TaMnGe (tantalum manganese germanide) (No. 189) / DFT (r2SCAN) / mean Bader effective charge Q$_{B}$ of Ta: 1.00 e / mean Bader effective charge Q$_{B}$ of Mn: 0.25 e / mean Bader effective charge Q$_{B}$ of Ge: -1.25 e
Ni8Ga2B (Immm) / DFT (r2SCAN) / mean Bader effective charge Q$_{B}$ of Ni: -0.08 e / mean Bader effective charge Q$_{B}$ of Ga: 0.39 e / mean Bader effective charge Q$_{B}$ of B: -0.13 e
EuSeO$_{3}$ (No. 62) / DFT (r2SCAN) / mean Bader effective charge Q$_{B}$ of Eu: 1.71 e / mean Bader effective charge Q$_{B}$ of Se: 1.93 e / mean Bader effective charge Q$_{B}$ of O: -1.22 e
TaW intermetallic (No. 129) / DFT (r2SCAN) / mean Bader effective charge Q$_{B}$ of Ta: 0.38 e / mean Bader effective charge Q$_{B}$ of W: -0.38 e
AgCu3Co4O12 (Im-3) / r2SCAN+U / mean Bader effective charge Q$_{B}$ of Ag: 0.98 e / mean Bader effective charge Q$_{B}$ of Cu: 1.32 e / mean Bader effective charge Q$_{B}$ of Co: 1.60 e / mean Bader effective charge Q$_{B}$ of O: -0.95 e
RbCdPuS$_{3}$ (rubidium cadmium plutonium sulfide) (No. 11) / r2SCAN+rVV10 / mean Bader effective charge Q$_{B}$ of Rb: 0.83 e / mean Bader effective charge Q$_{B}$ of Cd: 0.80 e / mean Bader effective charge Q$_{B}$ of Pu: 1.81 e / mean Bader effective charge Q$_{B}$ of S: -1.15 e
IrSe$_{2}$F (No. 156) / r2SCAN+rVV10 / mean Bader effective charge Q$_{B}$ of Ir: 0.22 e / mean Bader effective charge Q$_{B}$ of Se: 0.20 e / mean Bader effective charge Q$_{B}$ of F: -0.62 e
SrBi$_{3}$ intermetallic (No. 71) / r2SCAN+rVV10 / mean Bader effective charge Q$_{B}$ of Sr: 1.35 e / mean Bader effective charge Q$_{B}$ of Bi: -0.45 e
C$_{2}$H$_{5}$ClZn (No. 61) / r2SCAN+rVV10 / mean Bader effective charge Q$_{B}$ of Zn: 0.95 e / mean Bader effective charge Q$_{B}$ of C: -0.15 e / mean Bader effective charge Q$_{B}$ of H: 0.00 e / mean Bader effective charge Q$_{B}$ of Cl: -0.65 e
ordered SrTe$_{0.5}$S$_{0.5}$ (No. 123) / r2SCAN+rVV10 / mean Bader effective charge Q$_{B}$ of Sr: 1.50 e / mean Bader effective charge Q$_{B}$ of Te: -1.45 e / mean Bader effective charge Q$_{B}$ of S: -1.55 e
NiAlAtO$_{6}$ (No. 102) / r2SCAN+U / mean Bader effective charge Q$_{B}$ of Ni: 1.43 e / mean Bader effective charge Q$_{B}$ of Al: 2.60 e / mean Bader effective charge Q$_{B}$ of At: 3.30 e / mean Bader effective charge Q$_{B}$ of O: -1.22 e
NaLa(NH2)4 (Cc) / DFT (r2SCAN) / mean Bader effective charge Q$_{B}$ of Na: 0.87 e / mean Bader effective charge Q$_{B}$ of La: 2.13 e / mean Bader effective charge Q$_{B}$ of N: -1.39 e / mean Bader effective charge Q$_{B}$ of H: 0.32 e
ordered Cu$_{3}$Ga$_{0.25}$Al$_{0.75}$ (No. 123) / DFT (r2SCAN) / mean Bader effective charge Q$_{B}$ of Cu: -0.42 e / mean Bader effective charge Q$_{B}$ of Ga: 0.23 e / mean Bader effective charge Q$_{B}$ of Al: 1.61 e
Gd5Pt2In4 (Pbam) / DFT (r2SCAN) / mean Bader effective charge Q$_{B}$ of Gd: 1.37 e / mean Bader effective charge Q$_{B}$ of Pt: -1.77 e / mean Bader effective charge Q$_{B}$ of In: -0.83 e
Cr$_{6}$C$_{2}$N (No. 162) / DFT (r2SCAN) / mean Bader effective charge Q$_{B}$ of Cr: 0.83 e / mean Bader effective charge Q$_{B}$ of C: -1.63 e / mean Bader effective charge Q$_{B}$ of N: -1.70 e
CsCePdCl$_{6}$ (cesium cerium palladium chloride) (No. 5) / r2SCAN+U / mean Bader effective charge Q$_{B}$ of Cs: 0.91 e / mean Bader effective charge Q$_{B}$ of Ce: 2.09 e / mean Bader effective charge Q$_{B}$ of Pd: 0.68 e / mean Bader effective charge Q$_{B}$ of Cl: -0.61 e
Ti3SiN4 (Pm-3m) / DFT (r2SCAN) / mean Bader effective charge Q$_{B}$ of Ti: 1.84 e / mean Bader effective charge Q$_{B}$ of Si: 2.12 e / mean Bader effective charge Q$_{B}$ of N: -1.91 e
ErFe₂Ge₂ (#139) / DFT (r2SCAN) / mean Bader effective charge Q$_{B}$ of Er: 1.61 e / mean Bader effective charge Q$_{B}$ of Fe: 0.17 e / mean Bader effective charge Q$_{B}$ of Ge: -0.98 e
Ag$_{3}$Bi$_{2}$SnTe$_{6}$ (silver bismuth tin telluride) (No. 12) / r2SCAN+rVV10 / mean Bader effective charge Q$_{B}$ of Ag: 0.22 e / mean Bader effective charge Q$_{B}$ of Bi: 0.74 e / mean Bader effective charge Q$_{B}$ of Sn: 0.73 e / mean Bader effective charge Q$_{B}$ of Te: -0.48 e
Fe2(NH3)10OCl4·8NH3 (P-1) / r2SCAN+U+rVV10 / mean Bader effective charge Q$_{B}$ of Fe: 1.83 e / mean Bader effective charge Q$_{B}$ of O: -1.13 e / mean Bader effective charge Q$_{B}$ of N: -1.20 e / mean Bader effective charge Q$_{B}$ of H: 0.41 e / mean Bader effective charge Q$_{B}$ of Cl: -0.78 e
Pd$_{2}$Tl intermetallic (No. 62) / DFT (r2SCAN) / mean Bader effective charge Q$_{B}$ of Pd: -0.19 e / mean Bader effective charge Q$_{B}$ of Tl: 0.38 e
FeNiP$_{4}$ (iron nickel phosphide) (No. 10) / DFT (r2SCAN) / mean Bader effective charge Q$_{B}$ of Fe: 0.38 e / mean Bader effective charge Q$_{B}$ of Ni: 0.20 e / mean Bader effective charge Q$_{B}$ of P: -0.14 e
Pt$_{3}$Bi$_{2}$Sb (platinum bismuth antimonide) (No. 63) / DFT (r2SCAN) / mean Bader effective charge Q$_{B}$ of Pt: -0.70 e / mean Bader effective charge Q$_{B}$ of Bi: 0.68 e / mean Bader effective charge Q$_{B}$ of Sb: 0.74 e
Y$_{8}$BiAs$_{3}$Te$_{4}$ (No. 166) / r2SCAN+rVV10 / mean Bader effective charge Q$_{B}$ of Y: 1.72 e / mean Bader effective charge Q$_{B}$ of Bi: -1.77 e / mean Bader effective charge Q$_{B}$ of As: -2.03 e / mean Bader effective charge Q$_{B}$ of Te: -1.47 e
NiTiO3 (P1) / r2SCAN+U / mean Bader effective charge Q$_{B}$ of Ni: 1.36 e / mean Bader effective charge Q$_{B}$ of Ti: 2.35 e / mean Bader effective charge Q$_{B}$ of O: -1.24 e
LaCeCu$_{2}$Ge$_{2}$ (lanthanum cerium copper germanide) (No. 164) / DFT (r2SCAN) / mean Bader effective charge Q$_{B}$ of La: 1.56 e / mean Bader effective charge Q$_{B}$ of Ce: 1.54 e / mean Bader effective charge Q$_{B}$ of Cu: -0.40 e / mean Bader effective charge Q$_{B}$ of Ge: -1.15 e
PdF$_{3}$ (palladium fluoride) (No. 167) / DFT (r2SCAN) / mean Bader effective charge Q$_{B}$ of Pd: 1.66 e / mean Bader effective charge Q$_{B}$ of F: -0.55 e
Mn(PO$_{4}$)F (No. 2) / r2SCAN+U / mean Bader effective charge Q$_{B}$ of Mn: 2.18 e / mean Bader effective charge Q$_{B}$ of P: 3.89 e / mean Bader effective charge Q$_{B}$ of O: -1.36 e / mean Bader effective charge Q$_{B}$ of F: -0.62 e
Ag$_{5}$Al$_{3}$ intermetallic (No. 42) / DFT (r2SCAN) / mean Bader effective charge Q$_{B}$ of Ag: -0.52 e / mean Bader effective charge Q$_{B}$ of Al: 0.87 e
TaNbCSe$_{2}$ (No. 156) / r2SCAN+rVV10 / mean Bader effective charge Q$_{B}$ of Ta: 1.81 e / mean Bader effective charge Q$_{B}$ of Nb: 1.64 e / mean Bader effective charge Q$_{B}$ of C: -1.97 e / mean Bader effective charge Q$_{B}$ of Se: -0.74 e
KMgPuCl$_{6}$ (potassium magnesium plutonium chloride) (No. 163) / r2SCAN+U / mean Bader effective charge Q$_{B}$ of K: 0.89 e / mean Bader effective charge Q$_{B}$ of Mg: 1.75 e / mean Bader effective charge Q$_{B}$ of Pu: 2.08 e / mean Bader effective charge Q$_{B}$ of Cl: -0.78 e
Ca$_{5}$As$_{4}$ (calcium arsenide) (No. 64) / r2SCAN+rVV10 / mean Bader effective charge Q$_{B}$ of Ca: 1.40 e / mean Bader effective charge Q$_{B}$ of As: -1.74 e